Calculated properties

compound; space group; system; functional; remark; result
IGZO; P2/m; nitrogen on the oxygen site neighboring an oxygen vacancy defect, Ga and Zn ordered in rows, charge +1, on the O site with 2 Ga at 1.88 to 2.15 Å and 2 Zn at 1.97 Å, atom: O with 2 Ga at 1.91 to 1.98 Å and 2 Zn at 2.06 to 2.12 Å, 2.5 Å from the defect; r2SCAN ΔSCF; such values missed their lab check; "O 1s core-level shift relative to the same site in the perfect crystal 0.72 eV; O 1s core-level shift with respect to the site-averaged pristine bulk value 0.99 eV; initial-state contribution to the O 1s core-level shift relative to the same site in the perfect crystal 0.92 eV; screening contribution to the O 1s binding-energy shift with respect to the corresponding site in the pristine crystal -0.20 eV"
HfO2/Ge(001) interface; -; "O atom (bonded to 3 Hf at 2.16 to 2.23 Å; 1.5 Å into the amorphous HfO2 from the interface) in a stack"; PBEsol ΔSCF on HSE06 geometries; "atoms' shifts narrowly missed their lab check; one small model of the interface"; "O 1s chemical shift from the average binding energy in the bulk-like region of the amorphous HfO2 -0.81 eV; initial-state shift ΔEB of the O 1s level relative to its mean in the interior of the amorphous HfO2 -0.42 eV; screening contribution to the O 1s binding energy shift relative to the average in the amorphous HfO2 interior -0.39 eV"
amorphous SiO2 film on amorphous InGaZnO4; -; "O atom (bonded to 1 H at 0.97 Å, 1 Si at 1.65 Å and 1 In at 2.30 Å; bonded to the added H; 1.0 Å into the amorphous SiO2 from the interface) at interstitial H (charge +1; 1.8 Å into the amorphous SiO2 from the interface) in a stack"; r2SCAN ΔSCF on HSE06 geometries; "atoms' shifts narrowly missed their lab check; one small model of the interface; includes a wider rearrangement of the stack"; O 1s BE shift vs. the same atom without the defect 3.12 eV
ordered Hf0.5Zr0.5O2; Pc; aluminum on the zirconium site neighboring silicon on the hafnium site, polar orthorhombic phase, Hf and Zr in alternate (001) planes, charge -1, atom: O with 1 Si at 1.77 Å, 1 Zr at 2.10 Å and 1 Hf at 2.26 Å, 1.8 Å from the defect; r2SCAN ΔSCF; such values missed their lab check; "O 1s core-level shift relative to the same site in the perfect crystal -0.57 eV; O 1s core-level shift with respect to the site-averaged pristine bulk value -0.36 eV; initial-state contribution to the O 1s core-level shift relative to the same site in the perfect crystal -0.74 eV; screening contribution to the O 1s binding-energy shift with respect to the corresponding site in the pristine crystal 0.17 eV"